Computed values

Q: What does PBEsol give for an isolated sheet of HfTiS4?
A: The electron affinity is 5.69 eV.

Q: What does PBE give for Hf2ZrTiN4 (P2/m) (-1% (001) biaxial strain)?
A: The density of states within about 0.2 eV of the Fermi level is 0.389 states/eV per atom, the energy relative to the unstrained cell is 3.435 meV/atom and the mean in-plane stress, positive in tension is -4.782 GPa.